Computed values

- Ti3AuN (space group Pm-3m): GGA-PBEsol density 8.62 g/cm3, formation energy ΔE$_{cp}$ relative to the most competing phases -55 meV/atom, electronic density of states at the Fermi level N(E$_F$) 1.16 per eV per atom
- CsRbGa$_2$TaO$_5$(AsO$_4$) (space group Pm): r²SCAN density 5.20 g/cm3, formation energy ΔE$_{cp}$ relative to the most competing phases 8 meV/atom, cohesive energy per atom 5.12 eV per atom